gaseous Sn(OOH)Cl
functional: ωB97X-D3(BJ)
dipole moment: 2.14 D

Nb diffusion in the fcc Rh matrix, away from grain boundaries
functional: GGA-PBEsol
remark: the same calculation in r2SCAN missed its lab check
migration barrier of the pair of substitutional Nb and a vacancy on Rh sites: 2.09 eV